Calculated properties

## C1 Fe2 In2 Se1 (space group P4mm, tetragonal)
revTPSS results
remark: doubtful: it includes the strain energy of another functional's geometry
energy of formation: 0.10 eV per atom

## Hf3 Ru2 (space group P6$_{3}$/m, hexagonal)
PET-MAD-S 1.6 (machine-learned potential) results
energy of formation: -0.26 eV per atom

## Co2 K1 O6 Sc1 (space group P4/mmm, tetragonal)
AM05 results
remark: doubtful: it includes the strain energy of another functional's geometry
energy of formation: -1.50 eV per atom

## Cd1 Pb1 S1 Se1 (space group Pmm2, orthorhombic)
PET-MAD-S 1.6 (machine-learned potential) results
energy of formation: -0.58 eV per atom

## Cu1 Nb1 (space group P-6m2, hexagonal)
SCAN results
energy of formation: 0.26 eV per atom

## BN (space group P-6m2)
rVV10 results
energy of formation: 1.34 eV per atom
experimental value: BN (phase not stated): formation enthalpy -254.4 kJ/mol, or -1.318 eV/atom (298 K)

## Cd7 S2 Se5 (space group Immm, orthorhombic), Immm order with 29% unlike pairs
PET-MAD-S 1.6 (machine-learned potential) results
energy of formation: -0.68 eV per atom

## N3 Sc2 Y1 (space group P-3m1, trigonal)
PBE results
energy of formation: -1.81 eV per atom

## As1 Ge2 Sb1 Se5 (space group P3m1, trigonal)
rev-vdW-DF2 results
energy of formation: -0.22 eV per atom

## I2 Li4 Se2 Sr1 (space group P4/mmm, tetragonal)
PBEsol results
energy of formation: -1.38 eV per atom

## Co1 Cu1 Ni1 (space group P3m1, trigonal)
MACE-MPA-0 (machine-learned potential) results
energy of formation: 0.06 eV per atom

## C2 Si1 Zr1 (space group Cm, monoclinic)
rVV10 results
remark: doubtful: it includes the strain energy of another functional's geometry
energy of formation: -0.08 eV per atom

## Al5GaP6 (space group P31m)
PBE results
energy of formation: -0.60 eV per atom

## Cd6 S2 Se3 Te1 (space group P2, monoclinic)
PET-OMat-S (machine-learned potential) results
energy of formation: -0.49 eV per atom

## Al1 O6 Pb2 Ta1 (space group Pmm2, orthorhombic)
SevenNet-l3i5 (machine-learned potential) results
energy of formation: -2.20 eV per atom

## Al1 Ga1 N3 Sc1 (space group Imm2, orthorhombic)
RPBE results
energy of formation: -0.98 eV per atom

## Bi2 Ca1 Fe6 (space group P3m1, trigonal)
PBE results
energy of formation: 0.27 eV per atom

## Ba2TiPbO6 (space group Fm-3m)
PBEsol results
energy of formation: -2.49 eV per atom

## Al7 Rh3 Ta1 W1 (space group P312, trigonal)
PBEsol results
remark: doubtful: it includes the strain energy of another functional's geometry
energy of formation: -0.31 eV per atom

## TaNb2MoCo8 (space group R3m)
MACE-MPA-0 (machine-learned potential) results
energy of formation: -0.13 eV per atom

## Hf2 O8 Si1 Zr1 (space group Pm, monoclinic)
rSCAN results
remark: doubtful: it includes the strain energy of another functional's geometry
energy of formation: -3.51 eV per atom

## Ga2LuAlO6 (space group R3)
PBEsol results
energy of formation: -2.67 eV per atom

## cubic perovskite lead metastannate
PBEsol results
energy of formation: -1.30 eV per atom

## Nb2WZrSe8 (space group Imm2)
LDA results
energy of formation: -0.85 eV per atom

## B1 Mg2 Mn2 (space group Cmcm, orthorhombic)
PBE results
energy of formation: 0.06 eV per atom

## copper monobromide (space group P6$_{3}$/mmc, hexagonal)
PBE+D3(BJ) results
energy of formation: -0.29 eV per atom
experimental value: CuBr (F-43m): formation enthalpy -105.6 kJ/mol (298 K)

## Ba2 O9 Sr1 Ti3 (space group Pm, monoclinic)
LDA results
remark: doubtful: it includes the strain energy of another functional's geometry
energy of formation: -3.56 eV per atom

## Mo1 Si1 Ti1 (space group F-43m, cubic)
MACE-MPA-0 (machine-learned potential) results
energy of formation: 0.27 eV per atom

## Mo5Si3 (space group P63/mcm)
RPBE results
remark: doubtful: it includes the strain energy of another functional's geometry
energy of formation: -0.28 eV per atom
experimental value: Mo5Si3 (I4/mcm): formation enthalpy -280.3 kJ/mol, or -0.36318 eV/atom

## C4 Nb1 Ta3 (space group C2/m, monoclinic)
TPSS results
remark: doubtful: it includes the strain energy of another functional's geometry
energy of formation: -0.71 eV per atom

## Si6 Ta3 V7 (space group P-62m, hexagonal)
PBEsol results
energy of formation: -0.63 eV per atom

## Al1 Br2 Cl2 Cu1 (space group Cm, monoclinic)
PBEsol+D3(BJ) results
remark: doubtful: it includes the strain energy of another functional's geometry
energy of formation: -1.08 eV per atom